First-principles data

O vacancy near the interface of a-HfO2 on ML MoS2, 3.0 Å from interface 2 in a-HfO2, coordinated by 4 Hf by HSE06+D3(BJ) (remark: one site in one model; one charge is only metastable; this method missed its lab check) -> vertical level above valence band of monolayer MoS2 (charge 0 to +1) 1.83 eV, relaxation energy after the vertical transition (charge 0 to +1) 0.98 eV, mass-weighted displacement ΔQ between the charge states (+1/0) 3.7 amu^½ Å